## periclase (magnesium oxide), Ag_Mg, charge 0, spin 1/2, about D4h symmetry, nucleus: Mg with 6 O at 2.09 to 2.13 Å, 2.99 Å from the atom with the most spin, mean of 8 alike
HSE06 results
quadrupole coupling eQVzz/h of ²⁵Mg: 1.72 MHz
field-gradient asymmetry η: 0.23
net spin on the atom (in its Voronoi cell): -0.002 electrons

## α-Al2O3 (R-3c), Mg on Al's site next to Si on Al's site, charge -1, spin 1/2, about C1 symmetry, nucleus: Mg with 6 O at 1.94 to 2.09 Å, part of the defect, 3.11 Å from the atom with the most spin
r²SCAN on HSE06 geometries results
remark: this charge is never the stable one
quadrupole coupling eQVzz/h of ²⁵Mg: 3.48 MHz
net spin on the atom (in its Voronoi cell): 0.001 electrons

## hexagonal gallium nitride, Mg_Ga-Mg_Ga complex, charge -1, spin 1/2, about Cs symmetry, nucleus: Mg with 4 N at 2.00 to 2.14 Å, part of the defect, 2.14 Å from the atom with the most spin
PBEsol on HSE06 geometries results
quadrupole coupling eQVzz/h of ²⁵Mg: 9.65 MHz
net spin on the atom (in its Voronoi cell): 0.011 electrons